NbP in I4_1md, #109, at 7.5 GPa; LAK; softest optical mode frequency at q = 0 (negative if unstable) 188.2 cm^-1
ordered Sr0.5Ca0.5SnO3 in Fm-3m, #225; DFT-PBEsol; softest optical mode frequency at q = 0 (negative if unstable) -220.1 cm^-1
FeNbO2Se2 in Cmmm, #65; CHGNet 0.3.0 (machine-learned potential) (remark: not the ground state); softest optical mode frequency at q = 0 (negative if unstable) -156.0 cm^-1
Sr2NBr in R-3m, #166, on the lattice of Sr2NCl; DFT-PBE; softest optical mode frequency at q = 0 (negative if unstable) 91.63 cm^-1; ε∞ (isotropic average) 5.098; zero-frequency electronic refractive index (directional average) 2.258
Al2Ni in P-3m1, #164; EAM (force field) (remark: doubtful: it relaxed to a cell whose proportions differ from the given one's by over 8%); softest optical mode frequency at q = 0 (negative if unstable) 109.7 cm^-1
NaMg4LaP4 in P2/m, #10; DFT-PBEsol; softest optical mode frequency at q = 0 (negative if unstable) 104.9 cm^-1
ottemannite Sn2S3 in Pnma, +3% biaxial strain in the (010) plane, other dimensions held; rVV10; softest optical mode frequency at q = 0 (negative if unstable) 23.67 cm^-1
BiSbSTe2 in R3m, #160; DFT (LDA); softest optical mode frequency at q = 0 (negative if unstable) 49.42 cm^-1
ordered In0.25Ga0.75BO3 in R32, #155; MACE-MPA-0 (machine-learned potential); softest optical mode frequency at q = 0 (negative if unstable) 86.63 cm^-1
MgCu2-type ZrW2; EAM (force field); softest optical mode frequency at q = 0 (negative if unstable) 87.38 cm^-1
ZrTe2 in P-3m1, +3% biaxial strain in the (0001) plane, other dimensions held; DFT (LDA); softest optical mode frequency at q = 0 (negative if unstable) 102.4 cm^-1
Ga3RuC4 in Immm, #71; MACE-MPA-0 (machine-learned potential); softest optical mode frequency at q = 0 (negative if unstable) -73.18 cm^-1
RuIrGeSi in P4mm, #99; SevenNet-0 (machine-learned potential) (remark: doubtful: it relaxed to a cell whose proportions differ from the given one's by over 8%); softest optical mode frequency at q = 0 (negative if unstable) -90.74 cm^-1
ordered Sn0.5Ge0.5 in P6_3mc, #186, +1.6% uniaxial strain along [11-20], other dimensions held; DFT (LDA); softest optical mode frequency at q = 0 (negative if unstable) 40.61 cm^-1
ordered Zr0.2Hf0.8N in I4/mmm, #139; PET-OMat-S (machine-learned potential); softest optical mode frequency at q = 0 (negative if unstable) 82.18 cm^-1
NaAlSi in P4/nmm, #129, -1% biaxial strain in the (110) plane; PET-OMat-S (machine-learned potential); softest optical mode frequency at q = 0 (negative if unstable) 113.3 cm^-1
HgSO4 in F-43m, #216; DFT-PBEsol; softest optical mode frequency at q = 0 (negative if unstable) -150.2 cm^-1; ε∞ (isotropic average) 2.330
hcp Cu, +3% uniaxial strain along [11-20], other dimensions held; EAM (force field); softest optical mode frequency at q = 0 (negative if unstable) 100.6 cm^-1
In2GaN3 in P-3m1; PW91; softest optical mode frequency at q = 0 (negative if unstable) 86.93 cm^-1
HfZrTaN3 in P2_1/m, #11; PET-OMat-S (machine-learned potential); softest optical mode frequency at q = 0 (negative if unstable) 89.76 cm^-1
ordered In0.5Al0.5As0.5P0.5 in Pmm2, #25; DFT-PBE; softest optical mode frequency at q = 0 (negative if unstable) 79.51 cm^-1
TaVCN in Cm, #8; PET-MAD-S 1.6 (machine-learned potential); softest optical mode frequency at q = 0 (negative if unstable) 213.6 cm^-1
ZrS2 in P-3m1; r2SCAN+rVV10; softest optical mode frequency at q = 0 (negative if unstable) 163.6 cm^-1
CdCuW2O8 in P2, #3; SevenNet-0 (machine-learned potential); softest optical mode frequency at q = 0 (negative if unstable) 65.84 cm^-1